DFT results

MgBa2AsP (Cmc21) was studied in evGW0 from r2SCAN, where its evGW0 direct band gap equals 2.08 eV. monoclinic gallium sesquioxide was studied in evGW0 from r2SCAN, where its evGW0 direct band gap equals 5.21 eV. When it is measured, the smallest direct gap is 4.9 eV (β, ARPES).